crystal; space group; system; theory; result; expt.
HgSn₂PbTe₄; Imma; ordered, space group Imma, 46% unlike pairs; r²SCAN; V/N 31.9 Å3/atom; -
ordered Ga₀.₆Al₀.₄As; I4̄m2; +1.5% uniaxial strain parallel to [100]; AM05; computed energy gap 0.85 eV; Ga0.6Al0.4As (alloy, F-43m): band gap 1.92 eV (film, 296 K, band-edge photoluminescence peak energy, composition by AES)